Within rev-vdW-DF2//r2SCAN+rVV10, the etch step *Zr + *OH + HF(g) + NH3(g) → *Zr-F + H2O(g) + NH3(g) (HF turning OH into H2O, with NH3 as the proton's relay) on hydroxylated monoclinic ZrO2(-111), with 2.3 terminal OH, 2.3 bridging OH and 2.3 H2O per nm² (1.33 nm² cell) (remark: not checked against measurements; a better way to the gas may need less; the product is barely a minimum) is found to have a product desorption energy (total for both gas molecules) of 1.69 eV.